compound & system & theory & remark & ¹⁷O NMR quadrupolar coupling parameter C_Q [MHz] \\
\hline
a-InGaZnO$_4$ at a low density of 5.53 g/cm³ & O atom (bonded to 2 In and 2 Zn at 1.89 to 2.19 Å), pristine, quenched model 4 & LAK on r2SCAN geometries & such values missed their lab check; a learned potential made the glass & -1.54 \\